When a surface Mg atom (bonded to 5 O; 2.2 Å below the adsorbate-free surface's top heavy atom) beside intact adsorbed TaCl5 on pristine MgO(100) (coverage 0.71 per nm²) is calculated with r2SCAN ΔSCF on r2SCAN+rVV10 geometries (remark: its lab check passed, but had no case like this; a bond of the surface opens), the Mg 2p3/2 binding energy shift relative to the substrate peak is 0.43 eV, the initial-state contribution to the Mg 2p3/2 core-level shift relative to the substrate peak is 0.48 eV and the final-state contribution to the Mg 2p3/2 core-level shift relative to the substrate peak is -0.05 eV. When a Mg atom (in C5H5Mg; bonded to 5 C, and to 3 O of the surface) of the adsorbed product of the step O-H* + MgCp2 → O-Mg(C5H5)* + CpH on hydroxylated monoclinic HfO2(-111), with 2.3 terminal OH, 2.3 bridging OH and 2.3 H2O per nm² (coverage 0.76 per nm²) is calculated with HSE06 ΔSCF on r2SCAN+rVV10 geometries (remark: not checked against measurements; the product may have lower forms), the core-level Mg 2p3/2 binding-energy shift relative to Mg bonded to 10 C in gaseous MgCp2 is -1.63 eV. When a Mg atom (bonded to 3 C, and to 3 O of the surface) of intact adsorbed MgCp2 on bare monoclinic ZrO2(-111) (coverage 0.75 per nm²) is calculated with r2SCAN ΔSCF on r2SCAN+rVV10 geometries (remark: not checked against measurements; partly dissociated, with a bond stretched by over 18%), the core-level Mg 2p3/2 binding-energy shift relative to Mg bonded to 10 C in gaseous MgCp2 is -1.44 eV, the initial-state part of the Mg 2p3/2 shift (relative to Mg bonded to 10 C in gaseous MgCp2) is -0.06 eV and the final-state (screening) part of the Mg 2p3/2 shift (relative to Mg bonded to 10 C in gaseous MgCp2) is -1.38 eV. When a Mg atom (in C5H5Mg; bonded to 3 C, and to 2 N of the surface) of the adsorbed product of the step N-H* + MgCp2 → N-Mg(C5H5)* + CpH on (101̄0) surface of AlN with one NH₂ group bound to each outermost aluminum atom and one hydrogen atom to each outermost nitrogen atom (coverage 1.08 per nm²) is calculated with r2SCAN ΔSCF on r2SCAN+rVV10 geometries (remark: not checked against measurements; the product may have lower forms), the core-level Mg 2p3/2 binding-energy shift relative to Mg bonded to 10 C in gaseous MgCp2 is -1.75 eV, the initial-state part of the Mg 2p3/2 shift (relative to Mg bonded to 10 C in gaseous MgCp2) is -0.65 eV and the final-state (screening) part of the Mg 2p3/2 shift (relative to Mg bonded to 10 C in gaseous MgCp2) is -1.10 eV. When a Mg atom (in C10H8Mg; bonded to 7 C, and to 3 Ta of the surface) of reacted MgCp2 (split into C10H8Mg (on Ta) and 2 × H (on Ta)) on bare Ta(110) (coverage 0.81 per nm²) is calculated with PBEsol ΔSCF on r2SCAN+rVV10 geometries (remark: not checked against measurements; other products may be lower), the core-level Mg 2p3/2 binding-energy shift (relative to Mg bonded to 10 C in gaseous MgCp2, after adding the adsorbate-free surface's work function) is -1.36 eV.